According to HSE06, BaKrF8 (space group P422) has a theoretical E$_{gap}$ of 3.0 eV.

At the r²SCAN level, Na3MgP (space group P4/nmm) shows an E$_{form}$ of -0.4 eV per atom.

At the r²SCAN level, the (010) surface of SiC (space group Pnnm) shows a surface energy of 3.2 J/m2. Measurements on SiC (hexagonal, P63mc) find a mean surface energy of 3 J/m².

According to r²SCAN, tetragonal Pt$_{2}$ThSe$_{4}$ (space group #131) has a shear elastic modulus of 20 GPa and an E-modulus of 54 GPa.

According to r²SCAN, cubic IrBe$_{2}$Al (space group #225) has a shear elastic modulus of 46.3 GPa and an E-modulus of 128 GPa.

According to DD-r2SCANH with spin-orbit coupling, orthorhombic Zn$_{3}$In$_{2}$As$_{2}$Se$_{2}$S (space group #44) has an E$_{g}$^dir − E$_{g}$ (DD-r2SCANH) of 0.02 eV.

According to HSEsol, tetragonal MnCrVO$_{6}$ (space group #113) has a magnetic moment of 0.0 μB per atom.

At the r²SCAN level, monoclinic CeCuS$_{2}$ (space group #14) shows an E$_{form}$ of -1.6 eV per atom.

According to r²SCAN, ScTiNbB6 (space group P-6m2) has a crystal density of 5.05 g/cc, an energy relative to competing phases of 25 meV/atom, a cohesive energy (E$_{coh}$) of 6.80 eV per atom and a density of states at the Fermi level of 0.11 per eV per atom.

According to r²SCAN, rhombohedral La$_{6}$TeO$_{12}$ (space group #148) has a crystal density of 6.23 g/cc, an energy relative to competing phases of -34 meV/atom and a cohesive energy (E$_{coh}$) of 6.43 eV per atom.

According to PBEsol, tetragonal CuAg$_{2}$Zn$_{3}$ (space group #123) has a magnetic moment of 0.0 μB per atom.

At the r²SCAN level, tetragonal HfSnO$_{4}$ (space group #113) shows a crystal density of 8.09 g/cc and a cohesive energy (E$_{coh}$) of 6.28 eV per atom.